DFT results

We ran PBEsol on HSE06 geometries on the F–Si complex (F$_{C}$–Si$_{C}$) in 4H-SiC (4H polytype, charge 0, spin 1/2, on the quasi-cubic site of C and the quasi-cubic site of C, about C1 symmetry, nucleus: F with 1 Si at 1.62 Å, part of the defect, 2.19 Å from the atom with the most spin) and found that its Voronoi atomic spin population ρ is 0.054 electrons. We ran r²SCAN on HSE06 geometries on Sr on Hf's site next to a vacancy of O in HfO2 in Pca21 (charge +1, spin 1/2, on the O site with 3 Hf at a mean 2.10 Å, about C1 symmetry, nucleus: Hf with 8 O at 2.05 to 2.81 Å, 2.81 Å from the atom with the most spin) (remark: this charge is never the stable one; the electron may be partly the host's own) and found that its Voronoi atomic spin population ρ is -0.007 electrons.